DFT results

compound	symmetry	case	functional	remark	result
gas-phase dissociative electron attachment e⁻ + ZnMe(OAc) → Zn(OAc) + CH3⁻	-	-	PBE0-D3(BJ)//ωB97X-D3(BJ)	not checked against measurements	thermochemical reaction threshold ΔE(0 K) 3.12 eV
a-InGaZnO (In:Ga:Zn = 1:3:6)	-	In atom (neighbours O at 2.05, 2.21, 2.24 and 2.30 Å; H at 1.72 Å; nearest metal Zn at 3.02 Å; 1.72 Å from the defect) at an O vacancy holding two H (charge 0; as two H on metals; the missing O was bonded to 1 In, 1 Ga and 2 Zn; nearest metals Ga at 1.8 Å, Zn at 1.8 Å, Zn at 2.5 Å, In at 2.9 Å and Zn at 3.5 Å)	HSE06 ΔSCF on r²SCAN geometries	not checked against measurements; a learned potential made the glass; includes a lasting rearrangement of the glass	In 3d core-level binding energy shift relative to the In average in the defect-free film 0.13 eV
amorphous InGaZnO4 containing an O_i defect	-	ε_F at the CBM, chemical potential from ½O2, site with a peroxo group for q = 0, binding Ga (1.88 Å) and Zn (2.07 Å) through one O, and two Zn (2.00, 2.22 Å) through the other	r²SCAN	a learned potential made the glass; not checked against measurements, and a related check on crystals missed; one site in one model	formation energy in charge state 0 0.93 eV
deprotonation of [Ti(C4H4O6)(OH)2(H2O)2] in water to give [Ti(C4H3O6)(OH)2(H2O)]⁻, H2O and H⁺	-	ligand, in any protonation state: L-tartrate	LC-ωPBE-D3(BJ)/SMD//B3LYP-D4 with no outer waters and a literature proton hydration energy	the same calculation in ωB97M-V/SMD missed its lab check; the method's mean absolute error on like measurements is 4.1 log units	pK_a at 25 °C 1.1
clean GaN(000-1) surface with gallium adatoms in a (2×2) arrangement	-	reaction SiH4(g) → SiH3* + H* (dissociative adsorption; SiH3 goes to the Ga adatom and H to the N rest atom) at an adatom and the nearest rest atom (bare Ga and bare N), surface supercell of 1.05 nm²	transition-state theory on RPBE//r²SCAN+rVV10	r2SCAN+rVV10 missed its lab check on barriers; a lower path may exist	lg(r/s⁻¹) per free surface site, gas → TS, 1 Torr, 700 °C 1.7; lg(r/s⁻¹) per free surface site, gas → TS, 1 Torr, 900 °C 2.0; lg(r/s⁻¹) per free surface site, gas → TS, 1 Torr, 1100 °C 2.3
Au	No. 225	vacancy-mediated jump of one Ru solute atom into an adjacent vacant Au site, hop length 2.92 Å, hop vector (0, 0.5, 0.5) in units of the lattice vectors a, b, c	PBEsol	not checked against measurements; sensitive to the k-points; not relaxed in its magnetic state; may depend on the cell's size	migration energy E_m 1.34 eV
substrate-free ZrO2 film with a thickness of 8 cation layers, cut parallel to the (101) plane of the polar Pca21 crystal	-	polar axis c, in-plane lattice relaxed, with areas as cut, with 1 × (OH⁻ added on the positive face and H⁺ added on the negative face) per 37 Å² cell	one-shot HSE06 on r²SCAN+rVV10 orbitals and geometries	this method missed its lab check; sensitive to the arrangement of H; the k-mesh can miss a band edge	IP (bulk VBM, P⁺ surface) 6.94 eV; bulk-referenced ionization potential of the negatively polarized surface 7.02 eV
Cl-transfer step from adsorbed WO2Cl to the W(110) surface, WO2Cl* → WO2* + Cl*	-	-	rev-vdW-DF2	this method missed its lab check	energy barrier for the surface reaction from the adsorbed initial state 0.40 eV
CH3C adspecies on the Si termination of Mo3Si(110)	-	-	rev-vdW-DF2	-	minimum bond length from adsorbed-species carbon to surface silicon 1.92 Å; minimum bond length from adsorbed-species carbon to surface molybdenum 2.11 Å; r(C–C) within the adsorbate 1.51 Å; C–H bond length in the adsorbate 1.10 Å
α-cristobalite SiO2(101) (4.9 single silanols per nm²) with adsorbed PF5	-	coverage 0.61 per nm², reacted: split into POHF4 (with OH from the surface, unbound) and F (on Si), 1 P-F bond opened	RPBE-D3//r²SCAN+rVV10	the same calculation in r2SCAN+rVV10 missed its lab check; other products may be lower	reactive adsorption energy from the gas (negative if exothermic) -0.97 eV
2×1-reconstructed (100) face of germanium with each row consisting of identically oriented OH–Ge–Ge–H dimers	-	cell's unreacted Ge-H bonds (3, held in place) around the step O-H* + Hf(NMe2)4 → O-Hf(NMe2)3* + HNMe2, simulation cell of 1.3 nm²	PBEsol Born charges	not checked against measurements; rough, from few k-points	total IR absorption intensity of these bonds' stretches in the step's initial state (E-field along the surface normal) 58 km/mol
monoclinic HfO2	No. 14	In substituting for Hf, charge state -1, free-carrier scattering neglected, defect concentration 1 × 10²⁰ cm⁻³, T = 300 K, RTA	PBEsol (partly with r²SCAN force constants) + T-matrix and Boltzmann transport	the same calculation in r2SCAN missed its lab check on dopants that give free carriers; the defect's scattering is probably a little low; the host's anharmonic force constants fit less well than usual	phonon frequency at 50% cumulative lattice thermal conductivity 2.2 THz; phonon mean free path ℓ at which the normalised accumulated κ is 50% 41 nm